[LAK] Na3 O4 Sb1 [#13] (remark: doubtful: it includes the strain energy of another functional's geometry): ΔEf = -1.94 eV atom⁻¹ [experiment: Na3 O4 Sb1 (phase not stated): formation enthalpy -352 kcal/mol (298 K)]
[r²SCAN] ordered Ta₀.₅Nb₀.₅C [#187], (112̄0) face, 9.2 Å film: work function = 4.04 eV
[PBEsol] hexagonal CsMgCl3 [P63/mmc], (11-20) surface, 11.2 Å film: E_vac − E_CBM = 1.63 eV
[PET-OMat-S (machine-learned potential)] Pd1 Te2 [#205], neutral Va_Te defect, 24-atom cell, Te-rich: defect formation enthalpy ΔHf = 0.86 eV
[PBE] Mg1 O3 Si1 [#12], (001) face, 22.2 Å film: surface energy per unit area = 1.45 J m⁻²
[PBEsol] 1T-NiTe₂ [#164], Mn_Ni defect, 1 in 9 (remark: doubtful): mean distance between the dopant and its 6 nearest neighbours = 2.613 Å
[LDA] HfAl3 [C2/m], Zn substituting for Al (site 1 of 3), 1 in 24: electronic density of states near the Fermi level (within about 0.4 eV) = 0.262 states/eV per atom
[PBEsol] ordered ZnS₀.₅Te₀.₅ [#160], Al_Zn defect (next to 3 S and 1 Te), 1 in 14: length of lattice vector a = 4.086 Å, lattice parameter c = 19.79 Å, mean distance between the dopant and its 4 nearest neighbours = 2.442 Å, change in cell volume per atom = 1.424 %
[r²SCAN] K1 Ni1 P1 S4 [#136]: length of lattice vector a = 8.280 Å, lattice parameter c = 10.83 Å
[PW91] S4 Ta1 Zr1, neutral S_Ta defect in a sheet, 36-atom cell: work function = 5.30 eV
[PBEsol] K1 La1 O6 Ti2 [#121], (100) face, 10.9 Å film: E_vac − E_CBM = 3.76 eV
[PBEsol] orthorhombic perovskite CaRuO₃, (100) face, 5.5 Å film (remark: doubtful): electronic density of states near the Fermi level (within about 0.2 eV) = 0.730 states/eV per atom